Calculated properties

r2SCAN gives AcNiZn2 (Cmcm) a mean Ac Bader volume of 26.4 Å^3, a mean Ni Bader volume of 16.5 Å^3 and a mean Zn Bader volume of 18.5 Å^3.
r2SCAN+rVV10 predicts that Ta₆O₁₃(TeO₃)₂ (#176) (remark: elastically unstable) has a C11 of 218 GPa, a C12 of 229 GPa, a C13 of 27.9 GPa, a C33 of 164 GPa and a C44 of 59.9 GPa.